Calculated properties

We ran RPBE on rescaled r2SCAN geometries on a free-standing 0.63 nm thick (110) film of RhAl (space group Pm-3m) (3 atomic layers, with 8 Cl atoms/nm² adsorbed in an ordered layer on the top face) (remark: this method missed its lab check on elements' work functions) and found that its electron work function W, mean of the top and bottom sides is 4.84 eV. When gaseous Ru(PhEt)(dmbd) (name: (2,3-dimethylbutadiene)(ethylbenzene)ruthenium) is calculated with ωB97M-V//ωB97X-D3(BJ), the cation relaxation energy (E$_{relaxed}$ − E$_{neutral}$ geometry) is -0.62 eV. When the gas-phase abstraction Pt(MeCp)(CH3)3 + CH3 → Pt(cyclo[C(CH2)CHCHCHCH])(CH3)3 + CH4 is calculated with ωB97M-V//ωB97X-D3(BJ) (remark: this method missed its lab check on activation energies), the ΔH‡(298 K) relative to separated reactants on the doublet surface is 42.7 kJ/mol. When Cl on O's site next to interstitial O in monoclinic ZrO2 (space group P21/c) (charge +1, on the O site with 3 Zr at 2.05 to 2.16 Å) is calculated with r2SCAN (remark: such values missed their lab check), the initial-state chemical shift of the oxygen 1s binding energy for one atom 4.3 Å from the centre of the defect, referenced to the perfect lattice is 0.40 eV and the initial-state chemical shift of the oxygen 1s binding energy for one atom 4.4 Å from the centre of the defect, referenced to the perfect lattice is 0.51 eV. We ran PBEsol on the silver cadmium antimonide AgCdSb (space group F-43m, cubic) (r2SCAN-optimized geometry) (remark: without dispersion, so weakly bound layers or chains may lie too far apart) and found that its Sharvin conductance per unit area through the (001) plane is 0.455 ×10¹⁵ S/m², its Sharvin conductance per unit area through the (110) plane is 0.465 ×10¹⁵ S/m² and its Sharvin conductance per unit area through the (111) plane is 0.482 ×10¹⁵ S/m². We ran LAK on r2SCAN geometries on an O atom (bonded to 1 Ga and 2 Zn; 3.46 Å from the defect) at interstitial H (charge +1; as a hydroxyl; nearest metals Zn at 2.5 Å, Zn at 2.7 Å, Zn at 2.8 Å, Ga at 2.8 Å and Ga at 3.1 Å) in amorphous Ga-Zn oxide (Ga:Zn = 1:2) (remark: such values missed their lab check; a learned potential made the glass; includes a lasting rearrangement of the glass) and found that its oxygen-17 quadrupolar coupling C_Q is 2.89 MHz. When the gas-phase reaction HfCl4 + cyclo[CH2SiH2CH2SiH2] → Hf(CH2SiH2CH2SiH2Cl)Cl3 (second reactant: a molecular model of a carbosilane ring of two Si; surface modeled: a low-k organosilicate) is calculated with ωB97M-V//ωB97X-D3(BJ) (remark: not checked against measurements; the new group bends back onto the metal, which a surface may not allow; the bond is only partly broken in the product), the enthalpy of reaction at 298 K is -25.0 kJ/mol, the reaction Gibbs free energy (T = 100 °C, p = 1 bar) is 33.8 kJ/mol, the reaction Gibbs free energy (T = 200 °C, p = 1 bar) is 50.0 kJ/mol, the reaction Gibbs free energy (T = 300 °C, p = 1 bar) is 66.0 kJ/mol and the reaction Gibbs free energy (T = 400 °C, p = 1 bar) is 81.9 kJ/mol. When gaseous ZrH2⁻ (doublet, anion of: zirconium dihydride) is calculated with ωB97X-D3(BJ), the Hirshfeld charge on Zr is -0.45 e, the Hirshfeld charge on each H atom is -0.27 e, the Hirshfeld spin on Zr is 1.00 and the unpaired spin population on each hydrogen from Hirshfeld analysis is 0.00. We ran r2SCAN on HSE06 geometries on titanium replacing hafnium in ordered Hf$_{0.5}$Zr$_{0.5}$O$_{2}$ (space group Pc, monoclinic) (polar orthorhombic phase, Hf and Zr in alternate (001) planes, charge +2, spin 1, about C1 symmetry, nucleus: Zr with 7 O at 2.10 to 2.23 Å, 2.19 Å from the atom with the most spin) (remark: not checked against measurements; a lower, rearranged state exists; the sign means little, as η is near 1) and found that its ⁹¹Zr quadrupole coupling constant C$_{Q}$ is 16.8 MHz. When the abstraction reaction B(CH$_{3}$)$_{3}$ + H → B(CH$_{2}$)(CH$_{3}$)$_{2}$ + H$_{2}$ in the gas phase is calculated with ωB97X-D3(BJ), the ΔS‡ (298 K, 1 bar, doublet path, vs. separated reactants) is -84.6 J/(mol K) and the ΔZPE‡ (doublet, relative to separated reactants) is -5.0 kJ/mol. When a single gas-phase pair of neutral C and Ga atoms (in the lowest electronic state located) is calculated with scalar-relativistic r2SCAN, the energy of the next electron configuration found above the lowest at 0.45 Å separation is 0.04 eV, the energy of the next electron configuration found above the lowest at 0.5 Å separation is 0.52 eV, the energy of the next electron configuration found above the lowest at 0.6 Å separation is 0.17 eV, the energy of the next electron configuration found above the lowest at 0.7 Å separation is 0.23 eV, the energy of the next electron configuration found above the lowest at 0.8 Å separation is 0.40 eV and the energy of the next electron configuration found above the lowest at 0.9 Å separation is 0.27 eV. When gaseous PGMEA (name: 1-methoxy-2-propyl acetate) is calculated with r2SCAN-D4//ωB97X-D3(BJ) (remark: not checked against measurements; the ion is at best metastable), the adiabatic electron affinity (AEA) with the anion as a loose complex of fragments is 0.05 eV.